Simulation summary

| Formula | Case | Method | Remark | Photon energy at which the O K-edge absorption cross section first reaches 0.25 Mb [eV] | O K-edge XAS centroid (528–548 eV) [eV] | E<sub>peak</sub> (O K-edge XAS, peak 1 of 3) [eV] | O K-edge absorption peak energy (2nd of 3 peaks) [eV] | Energy position of peak 3 of 3 in the O K-edge absorption spectrum [eV] |
|---|---|---|---|---|---|---|---|---|
| melt-quenched amorphous InGaZnO<sub>4</sub> (quench rate 3 K/ps) | O atom (neighbours Ga at 1.84 Å (which has 4 O), Ga at 1.85 Å (4 O), In at 2.15 Å (6 O)), non-defective cell, melt-quench realization 2, spectrum broadened by 1 eV, photon energies calibrated using the experimental ZnO peak | r2SCAN with a full core hole | such values missed their lab check; a learned potential made the glass | 532.48 | 538.88 | 533.8 | 536.3 | 539.0 |